Computed values

r²SCAN gives YCu₉Sn₂ [P4/mbm] an average Y Bader charge of 1.74 e, an average Cu Bader charge of -0.20 e and an average Sn Bader charge of 0.02 e.
r²SCAN gives Y₂CuIn₈ [P4/mmm] an average Y Bader charge of 1.47 e, an average Cu Bader charge of -0.34 e and an average In Bader charge of -0.33 e.
r²SCAN predicts that CoSi₃P₃ [P2₁] has an average Co Bader charge of -0.26 e, an average Si Bader charge of 1.46 e and an average P Bader charge of -1.37 e.
r²SCAN predicts that ZrCuB [Cmcm] has an average Zr Bader charge of 1.59 e, an average Cu Bader charge of -0.49 e and an average B Bader charge of -1.10 e.
r2SCAN+rVV10 gives C₁₅H₁₂N₂OS [P1̄] an average C Bader charge of 0.17 e, an average H Bader charge of 0.10 e, an average O Bader charge of -1.22 e, an average N Bader charge of -1.29 e and an average S Bader charge of 0.00 e.
r2SCAN+rVV10 gives C₁₄H₄Cl₂N₂O₆ [P2₁/c] an average C Bader charge of 0.22 e, an average H Bader charge of 0.14 e, an average O Bader charge of -0.69 e, an average N Bader charge of 0.42 e and an average Cl Bader charge of -0.16 e.
r²SCAN gives VIrPt₂ [P4/mmm] an average V Bader charge of 1.40 e, an average Ir Bader charge of -0.39 e and an average Pt Bader charge of -0.50 e.
r2SCAN+rVV10 predicts that CoNb2Se6 [C2/m] has an average Co Bader charge of 0.49 e, an average Nb Bader charge of 1.64 e and an average Se Bader charge of -0.63 e.
r2SCAN+rVV10 predicts that TlCdSnCl₅ [C2/c] has an average Tl Bader charge of 0.78 e, an average Cd Bader charge of 1.17 e, an average Sn Bader charge of 1.36 e and an average Cl Bader charge of -0.66 e.
r²SCAN gives YSc3Zn2 [Pmc21] an average Y Bader charge of 1.31 e, an average Sc Bader charge of 1.25 e and an average Zn Bader charge of -2.53 e.
r2SCAN+rVV10 gives La₃P₂Se [P3̄m1] an average La Bader charge of 1.66 e, an average P Bader charge of -1.80 e and an average Se Bader charge of -1.39 e.
r²SCAN predicts that TiCuP [Pnma] has an average Ti Bader charge of 1.35 e, an average Cu Bader charge of 0.01 e and an average P Bader charge of -1.35 e.
r2SCAN+U gives EuNiF₅ [C2/c] an average Eu Bader charge of 2.30 e, an average Ni Bader charge of 1.53 e and an average F Bader charge of -0.77 e.
r2SCAN+rVV10 gives C₁₃H₁₁NO₄ [P1̄] an average C Bader charge of 0.39 e, an average H Bader charge of 0.09 e, an average O Bader charge of -1.19 e and an average N Bader charge of -1.27 e.
r²SCAN gives ScZrCd6 [P-6m2] an average Sc Bader charge of 1.44 e, an average Zr Bader charge of 1.27 e and an average Cd Bader charge of -0.45 e.
r²SCAN gives Mn₂FeAl [Imm2] an average Mn Bader charge of -0.14 e, an average Fe Bader charge of -0.67 e and an average Al Bader charge of 0.94 e.
r2SCAN+U gives Ba2PuO2(PO4)2 [C2/m] an average Ba Bader charge of 1.71 e, an average Pu Bader charge of 2.78 e, an average P Bader charge of 3.86 e and an average O Bader charge of -1.39 e.
r2SCAN+U gives Sr₃LaCo₂O₈ [Cm] an average Sr Bader charge of 1.59 e, an average La Bader charge of 2.11 e, an average Co Bader charge of 1.67 e and an average O Bader charge of -1.28 e.
r²SCAN predicts that SnB₄O₇ [Pmn2₁] has an average Sn Bader charge of 1.55 e, an average B Bader charge of 2.44 e and an average O Bader charge of -1.62 e.
r2SCAN+rVV10 gives TlRuCl6 [C2/c] an average Tl Bader charge of 0.87 e, an average Ru Bader charge of 1.52 e and an average Cl Bader charge of -0.40 e.
r²SCAN gives Mg₂Ga₅Al₂ [P1̄] an average Mg Bader charge of 1.50 e, an average Ga Bader charge of -0.87 e and an average Al Bader charge of 0.68 e.
r2SCAN+U gives NaCo2CrF8 [Cmmm] an average Na Bader charge of 0.90 e, an average Co Bader charge of 1.57 e, an average Cr Bader charge of 2.08 e and an average F Bader charge of -0.76 e.
r²SCAN gives AgTa₂O₆ [P4/mmm] an average Ag Bader charge of 0.87 e, an average Ta Bader charge of 3.09 e and an average O Bader charge of -1.17 e.
r2SCAN+rVV10 predicts that LaBr₂F [R3m] has an average La Bader charge of 2.16 e, an average Br Bader charge of -0.67 e and an average F Bader charge of -0.82 e.
r²SCAN predicts that AgMn₂Se₄ [P2/m] has an average Ag Bader charge of 0.43 e, an average Mn Bader charge of 1.18 e and an average Se Bader charge of -0.70 e.
r²SCAN predicts that Li2Sr2AsP [P-6m2] has an average Li Bader charge of 0.85 e, an average Sr Bader charge of 1.40 e, an average As Bader charge of -2.24 e and an average P Bader charge of -2.26 e.
r2SCAN+rVV10 gives AgNb₂Te₄ [Pm] an average Ag Bader charge of 0.16 e, an average Nb Bader charge of 1.06 e and an average Te Bader charge of -0.57 e.
r2SCAN+U gives MgCo₂(PO₄)₂ [P2₁/c] an average Mg Bader charge of 1.79 e, an average Co Bader charge of 1.44 e, an average P Bader charge of 3.89 e and an average O Bader charge of -1.56 e.
r²SCAN gives BaWN₃ [C2] an average Ba Bader charge of 1.53 e, an average W Bader charge of 2.35 e and an average N Bader charge of -1.29 e.
r²SCAN gives G-phase Sc₆Ni₇Al₁₆ an average Sc Bader charge of 1.36 e, an average Ni Bader charge of -3.16 e and an average Al Bader charge of 0.88 e.
r2SCAN+U gives MnIn2GeO6 [R3] an average Mn Bader charge of 1.53 e, an average In Bader charge of 1.96 e, an average Ge Bader charge of 2.49 e and an average O Bader charge of -1.33 e.
r²SCAN gives TbS₂ [P2₁/c] an average Tb Bader charge of 1.95 e and an average S Bader charge of -0.98 e.